First-principles data

Q: What does HISS give for the Si dangling bond with one O and two C back-bonds close to the interface between a SiO$_2$ overlayer and 3C-SiC(001) (0.8 Å into the 3C-SiC from interface 1, total charge 0, reaction: Si• + H2O → Si-OH + H) (remark: one path at one site in one model; the bonds that change differ from those named; a higher saddle may be missing; not checked against measurements)?
A: The energy of the transition state relative to the neutral dangling bond alone and H2O in the gas is 2.44 eV.

Q: What does hybrid DFT (HSE06) give for an As dangling bond (backed by three Ga) near the interface of HfO$_2$ on GaAs(110) (1.2 Å into the GaAs from interface 2, the lower (110) face of GaAs against HfO2, total charge 0, reaction: As• + H2O → As-OH + H) (remark: one path at one site in one model; the released atom ends up bonded, not free; an end point may not be fully relaxed; more than one step, with one saddle converged; not checked against measurements)?
A: The energy of the transition state relative to the neutral dangling bond alone and H2O in the gas is 1.75 eV.